the F-loss channel forming CHFCN⁻ in DEA to gaseous CHF2CN (parent molecule: difluoroacetonitrile) was studied in CCSD(T)//ωB97X-D3(BJ) (remark: not checked against measurements), where its minimum energy thermochemically required for the reaction at 0 K equals 3.02 eV. the gas-phase dissociative ionization e⁻ + ZrMe2 → ZrMe⁺ + CH3 + 2 e⁻ was studied in ωB97M-V//ωB97X-D3(BJ) (remark: not checked against measurements; a ground state's spin is unsure), where its minimum energy thermochemically required for the reaction at 0 K equals 9.12 eV. Within CCSD(T)//ωB97X-D3(BJ), the I-loss channel forming SiBrI⁻ in DEA to gaseous SiBrI2 (remark: not checked against measurements) is found to have a minimum energy thermochemically required for the reaction at 0 K of -0.22 eV. Within B2GP-PLYP-D3(BJ)//ωB97X-D3(BJ), the gas-phase dissociative ionization e⁻ + ScHEt2 → ScEt2 + H⁺ + 2 e⁻ (remark: not checked against measurements) is found to have a minimum energy thermochemically required for the reaction at 0 K of 16.77 eV. Within ωB97M-V//ωB97X-D3(BJ), the gas-phase ion-pair formation e⁻ + HfF4(PMe3) → HfF4⁻ + PMe3⁺ + e⁻ (remark: not checked against measurements) is found to have a minimum energy thermochemically required for the reaction at 0 K of 8.31 eV. dissociative electron capture by TiF2(NH2) in the gas phase giving TiF2 + NH2⁻ was studied in r2SCAN-D4//ωB97X-D3(BJ) (remark: not checked against measurements), where its minimum energy thermochemically required for the reaction at 0 K equals 3.57 eV. the gas-phase dissociative ionization e⁻ + Si(iBu)Cl2 → Si(iBu)Cl⁺ + Cl + 2 e⁻ was studied in PBE0-D3(BJ)//ωB97X-D3(BJ) (remark: not checked against measurements), where its minimum energy thermochemically required for the reaction at 0 K equals 11.42 eV. Within PBE0-D3(BJ)//ωB97X-D3(BJ), the F-loss channel forming MoF2⁻ in DEA to gaseous MoF3 (remark: not checked against measurements; a ground state's spin is unsure) is found to have a minimum energy thermochemically required for the reaction at 0 K of 3.94 eV.